With r²SCAN, we obtain for trigonal WMo2 intermetallic in P-3m1 a color coordinate L* of 81, a CIELAB a* of 1, a CIELAB b* (+ yellow, − blue) of 0.00 and a C* of 1.

With r²SCAN, we obtain for hexagonal TiCuIn intermetallic in P63/mmc a color coordinate L* of 75, a CIELAB a* of -2, a CIELAB b* (+ yellow, − blue) of 8 and a C* of 8.

With r2SCAN+rVV10, we obtain for Ba2Pd4Bi3Sb in P-4m2 a color coordinate L* of 69, a CIELAB a* of 18, a CIELAB b* (+ yellow, − blue) of 8 and a C* of 19.

With r²SCAN, we obtain for Sc2CuAu3 in P4mm a color coordinate L* of 76, a CIELAB a* of -4, a CIELAB b* (+ yellow, − blue) of 2 and a C* of 4.

With r²SCAN, we obtain for orthorhombic yttrium magnesium germanide Y6Mg5Ge in Cmmm a color coordinate L* of 78, a CIELAB a* of 3, a CIELAB b* (+ yellow, − blue) of -1 and a C* of 3.

Calculations on orthorhombic HfAu4Ga intermetallic in Cmmm with r²SCAN yield a color coordinate L* of 77, a CIELAB a* of -1, a CIELAB b* (+ yellow, − blue) of -2 and a C* of 2.

With r²SCAN, we obtain for CaMg7Ag5 in Imm2 a color coordinate L* of 93, a CIELAB a* of -1, a CIELAB b* (+ yellow, − blue) of 9 and a C* of 9.

With r²SCAN, we obtain for tetragonal TiVCrFe intermetallic in P4mm a color coordinate L* of 78, a CIELAB a* of 1, a CIELAB b* (+ yellow, − blue) of -2 and a C* of 2.

With r²SCAN, we obtain for Ba3Ag4Al7 in C2/m a color coordinate L* of 80, a CIELAB a* of 0.00, a CIELAB b* (+ yellow, − blue) of 0.00 and a C* of 0.00.

Calculations on orthorhombic yttrium nickel rhodium boride Y2NiRh4B4 in Fmmm with r²SCAN yield a color coordinate L* of 77, a CIELAB a* of -1, a CIELAB b* (+ yellow, − blue) of 10 and a C* of 10.

With r²SCAN, we obtain for Zr2InAl2 in P4/mbm a color coordinate L* of 76, a CIELAB a* of 0.00, a CIELAB b* (+ yellow, − blue) of -1 and a C* of 1.

Calculations on Y3Pd3In2Sn in Amm2 with r²SCAN yield a color coordinate L* of 75, a CIELAB a* of 2, a CIELAB b* (+ yellow, − blue) of 0.00 and a C* of 2.

Calculations on Ca3Ni3Si2 in Pnma with r²SCAN yield a color coordinate L* of 78, a CIELAB a* of 3, a CIELAB b* (+ yellow, − blue) of 11 and a C* of 12.

Calculations on orthorhombic MgPd4Pt intermetallic in Cmmm with r²SCAN yield a color coordinate L* of 85, a CIELAB a* of 1, a CIELAB b* (+ yellow, − blue) of 3 and a C* of 3.

Calculations on cubic yttrium hafnium sulfide Y6HfS8 in Fm-3m with r²SCAN yield a color coordinate L* of 70, a CIELAB a* of 7, a CIELAB b* (+ yellow, − blue) of 46 and a C* of 47.

Calculations on tetragonal scandium tungsten iridium boride Sc2WIr5B2 in P4/mbm with r²SCAN yield a color coordinate L* of 79, a CIELAB a* of -2, a CIELAB b* (+ yellow, − blue) of 3 and a C* of 4.